Within r2SCAN+U+rVV10, Cs$_{3}$InV$_{2}$Cl$_{9}$ (space group No. 12) is found to have an electron m* at 18° relative to [101] of 11 m₀.